[B3LYP-D4/C-PCM] the transition state in the aqueous oxidation of the Ge-H bond of Ge(GeH3)3-H (a cluster model of germanium) by H2O2 with NH3, 3 further explicit waters, etchant at 1 mol/L, its parts already together, one-step oxidation; at this point: Ge-O forms, H-O forms, Ge-H breaks, O-O breaks and H transfer: Ge-H distance (bond to the leaving group) = 1.648 Å, magnitude of the imaginary frequency = 768 cm-1, Ge-O distance (forming bond) = 2.852 Å, angle between the forming bond and the bond to the leaving group = 14 degrees